{"formula": "orthorhombic CuPSe", "sg": "Pnma, orthorhombic", "xc": "vdW-DF3-opt2", "remark": "doubtful: it includes the strain energy of another functional's geometry", "energy of formation [eV per atom]": -0.12}